First-principles data

* AlV₃NbTa in No. 160: WC DOS within ~0.4 eV of E_F 1.094 states/eV per atom
* PtNb₃Ta in No. 65: DFT (PBEsol) DOS within ~0.4 eV of E_F 1.022 states/eV per atom, arithmetic mean of the Voigt and Reuss shear moduli 55.35 GPa, isotropic Young's modulus in the Voigt–Reuss–Hill (VRH) scheme 152.6 GPa, highest Γ-point phonon frequency of the simulation cell 233.0 cm⁻¹, ΔH_mix relative to Ta₄Pt (Fmmm) and Nb₄Pt (Fmmm) 1.818 meV atom⁻¹, ν (Hill average) 0.378
* La3Y3InGa2Ge3 in C2, +3% biaxial strain in the (001) plane, other dimensions held: HISS DOS within ~0.4 eV of E_F 0.563 states/eV per atom, E(ε) − E(0) 23.43 meV atom⁻¹, average in-plane normal stress (+ tensile, − compressive) 4.412 GPa
* Ti₄MgCaO₈ in No. 38: DFT (PBEsol) DOS within ~0.4 eV of E_F 0.418 states/eV per atom, arithmetic mean of the Voigt and Reuss shear moduli 91.20 GPa, isotropic Young's modulus in the Voigt–Reuss–Hill (VRH) scheme 237.4 GPa, highest Γ-point phonon frequency of the simulation cell 602.9 cm⁻¹, ΔH_mix relative to CaTi₂O₄ (Cmcm) and MgTi₂O₄ (Cmcm) 10.28 meV atom⁻¹, ν (Hill average) 0.302
* InPd₂F₈ in No. 12, uniaxial strain ∥ [010]: +1%, transverse dimensions constant: DFT (r2SCAN) DOS within ~0.4 eV of E_F 0.223 states/eV per atom, E(ε) − E(0) 0.567 meV atom⁻¹, σ_uniaxial (tensile > 0) 1.482 GPa
* Pd3Al in I4/mcm: hybrid DFT (HSE06) DOS within ~0.4 eV of E_F 0.335 states/eV per atom, arithmetic mean of the Voigt and Reuss shear moduli 55.03 GPa, isotropic Young's modulus in the Voigt–Reuss–Hill (VRH) scheme 148.8 GPa, c11 264.9 GPa, c12 100.7 GPa, c13 131.2 GPa
* CaCdCu4O6 in Pmm2, -3% biaxial strain in the (100) plane: HSE12s DOS within ~0.4 eV of E_F 0.209 states/eV per atom, E(ε) − E(0) 8.467 meV atom⁻¹, average in-plane normal stress (+ tensile, − compressive) -3.921 GPa
* Al₂Zr in No. 191: r2SCAN+D3(BJ)-ATM DOS within ~0.4 eV of E_F 0.400 states/eV per atom
* A15 PtNb₃ in No. 223: DFT (r2SCAN) DOS within ~0.4 eV of E_F 1.068 states/eV per atom, arithmetic mean of the Voigt and Reuss shear moduli 90.75 GPa, isotropic Young's modulus in the Voigt–Reuss–Hill (VRH) scheme 239.0 GPa, c11 402.8 GPa, c12 125.2 GPa, c44 67.84 GPa
* W₂C in No. 140: MS-PBEl DOS within ~0.4 eV of E_F 0.512 states/eV per atom
* Hf₃As₄ in No. 220: LDA (VWN) DOS within ~0.4 eV of E_F 0.221 states/eV per atom
* Pt₃La₄O₈ in No. 139, at the lattice parameters of La₄Ni₃O₈: MGGAC DOS within ~0.4 eV of E_F 0.224 states/eV per atom
* TiZr₂HfN₂ in No. 38: DFT (PBEsol) DOS within ~0.4 eV of E_F 0.519 states/eV per atom
* Ba4Mg4Cu3Ag in I4mm: r2SCAN+SOC DOS within ~0.4 eV of E_F 0.707 states/eV per atom
* PdIn2 in I4/mcm: DFT (PBEsol) DOS within ~0.4 eV of E_F 0.391 states/eV per atom, directionally averaged bare plasma frequency 6.488 eV, Drude plasma frequency for light polarized in the basal plane 6.885 eV, intraband plasma energy for polarisation parallel to the c axis 5.611 eV, ⟨ρλ⟩ (orientational average) 11.28 10⁻¹⁶ Ω m², basal-plane resistivity scaling figure of merit (ρ_0λ) 10.44 10⁻¹⁶ Ω m²
* HfV2Al3In in Fmm2: DFT (PBEsol) DOS within ~0.4 eV of E_F 0.590 states/eV per atom, arithmetic mean of the Voigt and Reuss shear moduli 83.35 GPa, isotropic Young's modulus in the Voigt–Reuss–Hill (VRH) scheme 206.8 GPa, highest Γ-point phonon frequency of the simulation cell 383.2 cm⁻¹, ΔH_mix relative to HfV₂In₄ (I4/mmm) and HfV₂Al₄ (I4/mmm) 19.04 meV atom⁻¹, ν (Hill average) 0.241
* PbFe₂Sr₃O₉ in No. 164: HSE12s DOS within ~0.4 eV of E_F 0.070 states/eV per atom, spin polarization near the Fermi level 99.04 %, highest spin moment of any atom 3.884 μB
* Co₄YbCaGe₄ in No. 65: rev-vdW-DF2 DOS within ~0.4 eV of E_F 0.564 states/eV per atom, ΔH_mix relative to YbCo₂Ge₂ (I4/mmm) and CaCo₂Ge₂ (I4/mmm) 0.552 meV atom⁻¹
* Pt₂S₂SeTe in No. 6: r2SCAN+D3(BJ) DOS within ~0.4 eV of E_F 0.221 states/eV per atom
* AuAgPd₂Sc₂ in No. 38: r2SCAN-L DOS within ~0.4 eV of E_F 0.532 states/eV per atom
* Ru₅Ti in No. 38: DFT (PBEsol) DOS within ~0.4 eV of E_F 1.098 states/eV per atom, highest Γ-point phonon frequency of the simulation cell 266.8 cm⁻¹
* NbSn3S8 in P-3m1, at 0.5 GPa: mBEEF DOS within ~0.4 eV of E_F 0.289 states/eV per atom
* SrCaAg4 in Cm: AM05 DOS within ~0.4 eV of E_F 0.390 states/eV per atom
* Pd₄TiZrHf₆ in No. 107: DFT (PBEsol) DOS within ~0.4 eV of E_F 0.681 states/eV per atom, arithmetic mean of the Voigt and Reuss shear moduli 57.99 GPa, isotropic Young's modulus in the Voigt–Reuss–Hill (VRH) scheme 153.6 GPa, highest Γ-point phonon frequency of the simulation cell 227.6 cm⁻¹, ΔH_mix relative to Hf₃TiPd₂ (P4mm) and Hf₃ZrPd₂ (P4mm) 6.370 meV atom⁻¹, ν (Hill average) 0.324
* Zr₂CO in No. 99: DFT (r2SCAN) DOS within ~0.4 eV of E_F 0.303 states/eV per atom
* Nb₄W₂C₅Si in No. 156: hybrid DFT (HSE06) DOS within ~0.4 eV of E_F 0.410 states/eV per atom
* Pd₄PtNiMg₆ in No. 139, -1.6% [001] uniaxial strain: r2SCAN+SOC DOS within ~0.4 eV of E_F 0.308 states/eV per atom
* Mo2Si in I4/mcm: SCAN DOS within ~0.4 eV of E_F 0.696 states/eV per atom
* HfZr5C3N3 in P3m1, on the lattice of HfNb5C3N3: AM05 DOS within ~0.4 eV of E_F 0.241 states/eV per atom
* Ga₂BNAs₂ in No. 8: WC DOS within ~0.4 eV of E_F 0.096 states/eV per atom
* MgZn7Ge4 in P-43m: DFT (PBEsol) DOS within ~0.4 eV of E_F 0.216 states/eV per atom, arithmetic mean of the Voigt and Reuss shear moduli 22.90 GPa, isotropic Young's modulus in the Voigt–Reuss–Hill (VRH) scheme 61.81 GPa, highest Γ-point phonon frequency of the simulation cell 274.2 cm⁻¹, ν (Hill average) 0.350, v_L (polycrystal) 4.074 km/s
* BiSc₆SbPS₃ in No. 5: DFT (PBEsol) DOS within ~0.4 eV of E_F 0.427 states/eV per atom, arithmetic mean of the Voigt and Reuss shear moduli 51.35 GPa, isotropic Young's modulus in the Voigt–Reuss–Hill (VRH) scheme 128.7 GPa, highest Γ-point phonon frequency of the simulation cell 323.9 cm⁻¹, ΔH_mix relative to Sc₆Bi₂PS₃ (C2/m) and Sc₆Sb₂PS₃ (C2/m) 0.719 meV atom⁻¹, ν (Hill average) 0.253